DFT results

| Formula | Symmetry | Case | Theory | Remark | Result |
|---|---|---|---|---|---|
| wurtzite aluminum nitride | - | Ge replacing Al next to the H interstitial, charge +1, spin 1/2, about Cs symmetry, nucleus: N with 4 Al at 1.87 to 1.90 Å, 2.32 Å from the atom with the most spin | DFT-HSE06 | this charge is never the stable one | isotropic ¹⁴N hyperfine coupling a 8.69 MHz; axial ¹⁴N hyperfine coupling b (A∥ = a + 2b) 3.11 MHz; quadrupole coupling eQVzz/h of ¹⁴N 0.08 MHz; net spin on the atom (in its Voronoi cell) 0.055 electrons; net s spin on the atom (in its PAW sphere) 0.004 electrons; net p spin on the atom (in its PAW sphere) 0.038 electrons |
| wurtzite GaN | P63mc | interstitial Rh, charge +2, spin 1/2, about Cs symmetry, nucleus: N with 4 Ga at 1.95 to 2.02 Å and 1 Rh at 2.41 Å, 2.41 Å from the atom with the most spin | r2SCAN on HSE06 geometries | in a test radical the isotropic part was over 25% off the all-electron value | isotropic ¹⁴N hyperfine coupling a 50.3 MHz; axial ¹⁴N hyperfine coupling b (A∥ = a + 2b) 6.96 MHz |
| boron nitride (BN) | F-43m, no. 216 | Fe replacing B, charge -1, spin 2, about D2d symmetry, nucleus: N with 4 B at 1.54 to 1.57 Å, 3.98 Å from the atom with the most spin, mean of 4 alike | DFT-HSE06 | - | isotropic ¹⁴N hyperfine coupling a 1.01 MHz; axial ¹⁴N hyperfine coupling b (A∥ = a + 2b) 0.18 MHz; quadrupole coupling eQVzz/h of ¹⁴N -0.47 MHz; field-gradient asymmetry η 0.02; net spin on the atom (in its Voronoi cell) 0.008 electrons; net s spin on the atom (in its PAW sphere) 0.001 electrons |